Q: What does hybrid DFT (HSE06) give for H interstitial near the nitrided SiO2/4H-SiC interface on the polar (0001) and (000-1) faces (d = 3.5 Å into a-SiO2 from interface #1, 4H-SiC(0001) (Si face)/SiO2 (nitrided), CN = 1 (to O) for q = +1, CN = 1 (to Si) for q = -1) (remark: one site in one model; shallow levels aren't counted; its depth differs with its charge)?
A: The lowest-formation-energy charge state with the Fermi level at the valence band edge of 4H-SiC is 1 e and the thermodynamically stable charge state with the Fermi level at the 4H-SiC CBM is -1 e.